Calculated properties

At the DFT (r2SCAN) level, PbY2TiTa2O12 in P21 shows a heat of formation of -3.1 eV atom⁻¹.

At the DFT (r2SCAN) level, Nb₂PS in P-6m2, no. 187 shows a heat of formation of -1.1 eV atom⁻¹.

At the r2SCAN+rVV10 with HSE06 band edges level, P21/c HfO2(10-1) on P21/c As2Se3(010) shows a VBO (film − the substrate) of -2.33 eV and a CBO (film − the substrate) of 1.37 eV.

At the r2SCAN+rVV10 with HSE06 band edges level, 1L-ZrSe₂/VN(100) (remark: this method failed a lab check: a barrier's change between two contacts, against spectra) shows a Schottky barrier Φn of 0.243 eV and a Schottky barrier Φp of 0.799 eV.

At the r2SCAN+rVV10 level, the MoS₂/MoTeSe vdW heterojunction shows an areal binding energy of 17.6 meV/Å^2, an interlayer distance of 3.42 Å and an interfacial dipole step ΔV of 0.0188 eV.

According to DFT (r2SCAN), YSr₂Tl₃O₈ in Pmc2₁, no. 26 has a heat of formation of -2.0 eV atom⁻¹.

At the r2SCAN+rVV10 level, the orthorhombic Y₄C₅(110)/NaCl-type NaH(100) interface shows a minimum interfacial distance of 2.21 Å and an interface dipole barrier of 2.15 eV.

At the DFT (PBEsol) level, BeCo₂Ta in P4/mmm, no. 123 shows a computed electronic band gap of 0.0 eV.

According to r2SCAN+rVV10 with HSE06 band edges, a film of Fe(110) on MgWO₄(010) has a Schottky barrier Φn of 0.577 eV.

At the DFT (r2SCAN) level, Ti₄Pb₄SrBa₇O₂₄ in R-3m, no. 166 shows a K0 of 150 GPa.

At the r2SCAN+rVV10 level, the trigonal CaMg₂Sb₂(0001)/cubic InSb(111)A interface shows a work of separation per unit area of 0.879 J/m2, a minimum interfacial distance of 2.86 Å and an interface dipole barrier of -0.340 eV.

According to r2SCAN+rVV10 with HSE06 band edges, the CdI₂/HfSSe vdW heterojunction has a CBO (top layer − the bottom layer) of 1.22 eV.

According to hybrid DFT (HSE06), ordered inverse spinel SnZn₂O₄ in P4₁22, no. 91 has a computed Eg (direct) of 3.26 eV.

At the r2SCAN+rVV10 level, F-43m ZnTe(110) on Cmcm BaPdS2(110) shows a work of separation per unit area of 0.407 J/m2, a minimum interfacial distance of 2.45 Å and an interface dipole barrier of 1.61 eV.

At the r2SCAN+rVV10 level, the cubic CaF₂(111)/trigonal TiS₂(0001) interface shows a work of separation per unit area of 0.247 J/m2, a minimum interfacial distance of 2.89 Å and an interface dipole barrier of -0.0561 eV.

At the r2SCAN+rVV10 level, the tetragonal ZnSnP₂(110)/cubic Si(110) interface shows a work of separation per unit area of 2.70 J/m2, a minimum interfacial distance of 2.26 Å and an interface dipole barrier of -0.192 eV.

According to DFT (r2SCAN), CsCl-type MgPd in Pm-3m has a calculated density of 6.91 g cm⁻³, an energy above the lowest-energy combination of other phases of -78 meV per atom, a cohesive energy Ec of 3.62 eV atom⁻¹ and a density of states at the Fermi level of 0.40 per eV per atom.

According to r2SCAN+rVV10, the antifluorite Rh₂P(110)/orthorhombic AlGaN₂(100) [wurtzite (11-20)] interface has a minimum interfacial distance of 2.11 Å and an interface dipole barrier of 0.354 eV.

At the DFT (r2SCAN) level, Ni2Si on InGaAs2(110) shows an interfacial energy γ of 1.38 J/m2.

At the DFT (r2SCAN) level, Zr5Si3 on InAs(001) shows an interfacial energy γ of -0.144 J/m2.

At the r2SCAN+rVV10 level, the body-centered tetragonal In(101)/rhombohedral Ag₃AsSe₃(11-20) interface (remark: this method failed a lab check: work of separation) shows a work of separation per unit area of 0.781 J/m2.

At the r2SCAN+rVV10 level, a film of V(110) on Sc₂O₃(110) shows an interfacial distance of 1.66 Å.

At the DFT (PBEsol) level, AlGaIr₂ in P4/mmm, no. 123 shows a heat of formation of -0.7 eV atom⁻¹.

At the DFT (r2SCAN) level, Sc3ZnO in Pm-3m shows a magnetic moment per atom of 0.0 μ_B/atom.